Simulation summary

## OsO3 (space group P6/mmm)
MACE-MPA-0 (machine-learned potential) results
remark: without LO-TO splitting
maximum zone-center phonon frequency (no LO-TO splitting): 755 1/cm

## zinc tin sulfide Zn4SnS5 (space group R-3m)
vdW-DF-C09 results
formation energy from the elements: -0.7 eV atom⁻¹

## palladium copper silicide PdCu2Si (space group I-4m2)
r2SCAN results
D(E) averaged from about 0.2 eV below to about 0.2 eV above EF: 0.373 states/eV per atom
total energy with respect to the I4/mmm structure: -6.70 meV per atom

## ordered Ge1.5Si1.5N4 (space group R3), -1.5% biaxial strain in the (0001) plane
PBEsol results
strain component in the direction normal to (0001): 0.769 %

## intermetallic Sc4AgZn2In (space group R-3m)
AM05 results
remark: doubtful: it includes the strain energy of another functional's geometry
formation energy from the elements: -0.4 eV atom⁻¹

## erbium lead boride Er3PbB (space group Pm-3m)
PET-OMat-S (machine-learned potential) results
lowest optical phonon frequency at Γ (imaginary shown as negative): 69.99 1/cm

## intermetallic SrPdCuZn (space group R3m)
HSE06 results
formation energy from the elements: -0.5 eV atom⁻¹

## vanadium cadmium nitride V3CdN2 (space group P6_3/mmc)
SevenNet-0 (machine-learned potential) results
lowest optical phonon frequency at Γ (imaginary shown as negative): 22.51 1/cm

## sodium scandium titanium oxide Na2ScTiO4 (space group P2/m)
r2SCAN results
unit-cell parameter a: 5.376 Å
length of lattice vector b: 3.089 Å
c-axis length: 5.680 Å
crystal density: 3.762 g/cm³
average nearest-neighbour interatomic distance: 2.164 Å
conventional unit cell angle β: 108.4 °

## Zr4IrRhCo2 (space group Amm2)
PBEsol results
unit-cell parameter a: 4.230 Å
length of lattice vector b: 3.303 Å
c-axis length: 19.33 Å
crystal density: 9.563 g/cm³
average nearest-neighbour interatomic distance: 2.689 Å

## intermetallic IrNi5 (space group P-62m), +1.5% biaxial strain in the (0001) plane
r2SCAN results
volume: 11 Å3/atom

## PdNi3Ge2 (space group P3m1)
PBEsol results
formation energy from the elements: -0.3 eV atom⁻¹

## hawleyite (cadmium monosulfide), +3% uniaxial strain along [110], other dimensions held
LDA results
electron effective mass: 0.10 m0
experiment: unstrained CdS (P63mc): electron mass 0.21 m_e (average weighted mass)

## AgMn2SbTe4 (space group I-42m)
r2SCAN results
remark: not the ground state
electron effective mass: 1.06 m0

## ordered Ba0.75Sr0.25Mg (space group P4/mmm)
SevenNet-l3i5 (machine-learned potential) results
volume: 40 Å3/atom

## Ti3HfNb2GeSi2 (space group Amm2)
PET-MAD-S 1.6 (machine-learned potential) results
formation energy from the elements: -0.7 eV atom⁻¹